DFT results

Crystal  Space group  Case  Method  Static dielectric constant
AlGaScN3  P3m1  -  GGA-PBEsol  38.2
CaLaAsTe  R3m  -  r2SCAN+D3(BJ)  17.3
Lu2B2O4SeS  Cm  -  r²SCAN  9.9
TiBi2SrO6  R3  under 4 GPa pressure  GGA-PBEsol  31.1